Re3ZnN6 (space group #193) by DFT (PBEsol) => crystallographic density Dx 10.62 g/cm^3, energy relative to competing phases 32 meV/atom, D(EF) 0.18 per eV per atom
AgAuSc2O4 (space group P2/m) by r2SCAN+rVV10 => calculated direct band gap 2.55 eV
Zr3P(130) (space group #86) by r2SCAN meta-GGA => electron work function 3.44 eV
LiTa3C2S2 (space group R-3m) by r2SCAN meta-GGA => calculated VBM–CBM gap 0.00 eV
WV3C3 (space group #217) by r2SCAN meta-GGA => compression modulus 270 GPa
Ta6Ga2Ge9As (space group C2) by r2SCAN meta-GGA => energy relative to competing phases 52 meV/atom
Pb3Ba3KCl13 (space group #146) by r2SCAN meta-GGA => magnetic moment per atom 0.00 μ_B/atom
NiTaB2(131) (space group #63), no spin by DFT (PBEsol) => electron work function 4.84 eV
VW11Pb (space group I4/mmm) by r2SCAN meta-GGA => mean surface energy of the equilibrium morphology 0.58 J m⁻², surface area fraction of the dominant form on the equilibrium crystal shape 87 %, flatness of the Wulff construction 12.77, Wulff shape elongation 1, degree of sphericity of the equilibrium crystal habit 0.39
GaO2H2F (space group #5) by r2SCAN meta-GGA => vertical energy gap from the conduction band edge to the next band up 4.77 eV, minimum splitting between the top two valence bands near the VBM 0.13 eV, hole effective mass in the lightest direction 4.75 m_0, effective hole mass mh* along the direction of largest mass 6.42 m_0, energy separation between the VBM and the opposite-spin valence band edge 0.00 eV, vertical energy spacing from the valence band edge to the next band below 0.35 eV
Ga2Pd2Ca(001) (space group #139) by DFT (PBEsol) => γ_surf 1.08 J m⁻²
MnAs3 (space group #204) by r2SCAN meta-GGA => largest local moment 3.55 Bohr magnetons, magnetization 0.00 T, spin polarization ratio at the Fermi energy (absolute value) 0.00 %, energetic preference for ferromagnetism over the lowest-lying alternative ordering -20 meV per magnetic atom
LiGdZn2N16H32Cl8 (space group P2/m) by harmonic phonons (r2SCAN+rVV10, with PBEsol's Born charges) => r2SCAN wavenumber of the lowest Γ-point optical phonon (negative when imaginary) -64 1/cm, highest optical phonon frequency at the Gamma point calculated with r2SCAN without LO/TO splitting 3508 1/cm, lowest cell-doubling phonon frequency (r2SCAN, negative if imaginary) -71 1/cm, largest imaginary phonon frequency (r2SCAN, given as negative, 0 if none) -71 1/cm, max. phonon freq. (r2SCAN) 3509 1/cm
magnesium metagermanate (MgGeO3) (space group #161) by r2SCAN+rVV10 => magnetic moment per atom 0.00 μ_B/atom
BST50 (BaSrTi2O6) (space group #15) by HSE06 hybrid DFT => calculated VBM–CBM gap 5.94 eV [experimental value: Ba0.5Sr0.5TiO3 (alloy, Pm-3m): optical gap = 3.96 eV (film)]
Ag3LiO4 (space group #223) by r2SCAN meta-GGA => formation energy from the elements -0.49 eV per atom
Cd2AgBS4 (space group #121) by r2SCAN meta-GGA => compression modulus 73 GPa
Al7LiO2N6 (space group #10) by DFT (PBEsol) => cell volume per atom 10.4 Å3/atom
ScSbO4 (space group #88) by r2SCAN+rVV10 => compression modulus 201 GPa
Th2CuAu3 (space group P6/mmm) by r2SCAN meta-GGA => cell volume per atom 22.1 Å3/atom
Zr5Si4 (space group #193) by r2SCAN meta-GGA => elastic shear modulus 91 GPa, Young's modulus E 223 GPa
BaCa2Mg6N6 (space group P-31m) by r2SCAN meta-GGA => crystallographic density Dx 3.51 g/cm^3, E_coh per atom 3.87 eV per atom
wurtz-stannite FeCu2SiS4 by r2SCAN meta-GGA => formation energy from the elements -0.58 eV per atom
hexagonal Laves phase Ir3Mg2Si(10-11) by r2SCAN meta-GGA => electron work function 3.96 eV
titanite-type CaSi2O5 (space group C2/c) by HSE06 hybrid DFT => calculated direct band gap 7.18 eV
Hf3Ni4Sb4 (space group I-42m) by DD-r2SCANH with spin-orbit coupling => offset of the lowest direct gap above the band gap computed with DD-r²SCANH 0.35 eV
Mo3Sb(100) (space group #223) by r2SCAN meta-GGA => electron work function 4.13 eV
cubic antiperovskite Ca3SiO by r2SCAN meta-GGA => crystallographic density Dx 2.64 g/cm^3, energy relative to competing phases -25 meV/atom, E_coh per atom 4.39 eV per atom
W2Co3Si (space group P63/mmc), (10-13) surface, no spin by DFT (PBEsol) => γ_surf 3.27 J m⁻²
NbTa2O3 (space group #123) by r2SCAN meta-GGA => cell volume per atom 12.4 Å3/atom
Ga12Ba32O(001) (space group #1) by RPBE (remark: on the first side of (001), next to Ba and Ga) => DFT-RPBE energy of side-by-side N2 dissociation products -1.71 eV
La2SrO4 (space group #166) by r2SCAN+rVV10 => compression modulus 112 GPa